With HSE06 ΔSCF on r2SCAN geometries, we obtain for an In atom (with a share of the trapped electrons; neighbours O at 2.15, 2.15, 2.19 and 2.59 Å; nearest metal In at 2.78 Å; 3.63 Å from the defect) at interstitial H (charge -1; as a hydroxyl; nearest metals Zn at 2.4 Å, In at 2.5 Å, Zn at 2.8 Å, Zn at 2.8 Å and Zn at 2.9 Å) in indium zinc oxide (amorphous, 2 In per 1 Zn) (remark: not checked against measurements; a learned potential made the glass; it may ionize in a larger cell; metals trap two of the electrons, and in HSE06 such forms are almost never as stable as charge +1; includes a lasting rearrangement of the glass; without the cell's charged background, about 0.2 eV higher per unit of positive charge) an In 3d core-level binding energy shift relative to the In average in the defect-free film of -0.27 eV.
With ωB97M-V/SMD//B3LYP-D4, we obtain for the second transition state in the aqueous cleavage of the Ge-Si bond of GeH(SiH3)2-SiH3 (a cluster model of SiGe) by F⁻ with NH4⁺ (3 further explicit waters, etchant at 1 mol/L, its parts already together, direct path with no adduct; at this point: H transfer) a partial charge on the central Ge from IAO population analysis of 0.48 e and an IAO-derived partial atomic charge on the Si being displaced of -0.08 e.
With r2SCAN on HSE06 geometries, we obtain for Y on Al's site next to a vacancy of Al in wurtzite AlN in P63mc (charge 0, spin 3/2, about Cs symmetry, nucleus: N with 3 Al at 1.87 to 1.89 Å, with the most spin, mean of 2 alike) an e²Qq/h (¹⁴N) of 5.19 MHz and a site spin magnetisation (Voronoi-cell integration) of 0.790 electrons.
With r2SCAN ΔSCF on r2SCAN+rVV10 geometries, we obtain for an O atom (bonded to 2 Si of the surface; one of 2 alike) of reacted O2 (split into 2 × O (on Si)) on Si0.5Ge0.5(100)-(2×1) slab whose dimer atoms each carry one Cl (adsorbed at an areal density of 0.82/nm²) (remark: one random arrangement of the alloy; other products may be lower) an EB(O 1s) (adsorbate-free surface E_vac = 0, calibrated to one experimental line) of 537.16 eV.